Compound & Symmetry & Case & Theory & Average DOS within approximately ±0.2 eV of the Fermi level [states/eV per atom] \\
\hline
Ru$_{5}$TiSi$_{4}$(110) surface & P4/mmm, tetragonal & 8.3 Å film & HSE06 & 0.282 \\